Calculated properties

| Crystal | Space group | System | Functional | Remark | Magnetic moment per atom [Bohr magnetons per atom] |
|---|---|---|---|---|---|
| CrSeBr | C2/m | on the lattice of CrTeBr | r2SCAN meta-GGA | - | 1.0 |
| Fe₂Co | No. 164 | (0001)-plane biaxial strain: +1.2% | HSE12s | - | 2.6 |
| LaCrCl2F4 | I4/mmm | -1% biaxial strain in the (001) plane | DFT-LDA | - | 0.4 |
| V₃HfCN₃ | No. 123 | at the lattice parameters of Ti₃HfCN₃ | rVV10 | doubtful | 0.0 |
| FeBiO₄ | No. 88 | at 1.5 GPa | DFT-LDA | - | 0.5 |
| NbMo₂Se₄Te₂ | No. 187 | +1.6% strain applied along the [112̄0] axis | HSE06+D3(BJ) | - | 0.1 |
| TiMnAu₆ | No. 123 | - | WC | - | 0.7 |
| NpPd5Al2 | I4/mmm | - | MVS | not the ground state | 0.4 |
| LiTi₃O₆ | No. 8 | - | DFT (PBEsol) | - | 0.1 |
| Ta4Fe5Ge | P4/mmm | on the lattice of V4Fe5Ge | r2SCAN meta-GGA | - | 0.4 |
| FeTi₂Si₂ | No. 127 | (100)-plane biaxial strain: +1.5% | BEEF-vdW | - | 0.2 |
| FeCo3Ni4 | Immm | +0.8% biaxial strain in the (100) plane | r2SCAN meta-GGA | - | 1.4 |